When the (10-11) surface of V6Fe7 in R-3m (11.8 Å film) is calculated with SOGGA (remark: doubtful), the magnetic moment is 0.71 μB/atom. We ran v2-sregTM on the (001) face of CoSeS in P2<sub>1</sub>3, #198 (5.6 Å thick layer) and found that its magnetic moment is 0.33 μB/atom.